First-principles data

wurtzite GaN with oxygen substituted on 6.25% of anion sites and a compensating cation-vacancy concentration of 2.08% of cation sites, Ga$_{47}$N$_{45}$O$_3$ cell at its equilibrium lattice parameters; DFT (LDA) (remark: not checked against measurements); electromechanical coupling coefficient k_t²: 1.7 %
La-doped wurtzite Al$_{0.75}$Sc$_{0.25}$N with La on 8.33% of cation sites, (0001) film, -1% epitaxial strain, one Al$_{32}$Sc$_{12}$La$_4$N$_{48}$ SQS supercell; DFT-PBEsol (remark: the same calculation in r2SCAN+rVV10 missed its lab check); electromechanical coupling coefficient k_t²: 14.1 %
wurtzite Al0.75Sc0.25N with Si on 18.8% of the cation sites and compensating vacancies on 6.25% of the cation sites, stress-free, one quasi-random Al24Sc12Si9N48 cell; hybrid DFT (HSE06) (remark: the same calculation in r2SCAN+rVV10 missed its lab check); electromechanical coupling coefficient k_t²: 20.6 %
AlN (wurtzite), Zn content 16.7% and Ta content 8.33% of cation sites, cell and ions relaxed to zero stress, single Al$_{36}$Zn$_8$Ta$_4$N$_{48}$ SQS cell; hybrid DFT (HSE06) (remark: the same calculation in r2SCAN+rVV10 missed its lab check); electromechanical coupling coefficient k_t²: 7.4 %